Computed values

| Crystal | Case | Functional | Remark | Result |
|---|---|---|---|---|
| bare bixbyite In2O3(111) | surface O atom (bonded to In, and to Mo of the adsorbate; 1.0 Å above the adsorbate-free surface's top heavy atom) beside reacted MoO2Cl2 (split into ClMoO2 (on In and O) and Cl (on In)), coverage 0.56 per nm² | HSE06 ΔSCF on r²SCAN+rVV10 geometries | its lab check passed, but had no case like this; other products may be lower | O 1s core ionization energy (relative to the vacuum level of the surface with no adsorbate, calibrated using one experimental peak) 536.53 eV; oxygen 1s core-electron binding energy shift (ΔCEBE) from the same level in the substrate 1.63 eV |
| Si(001)/SiO2/ZrO2 stack on the silicon substrate | interface 3, the second interface of SiO2 with ZrO2 | TASK | one small model of the interface; the same calculation in HSE06 missed its lab check | VBO, E_VBM(a-SiO2) − E_VBM(a-ZrO2) -0.55 eV; conduction band offset (CBO) of amorphous ZrO2 relative to amorphous SiO2, positive if the ZrO2 CBM is higher -3.27 eV |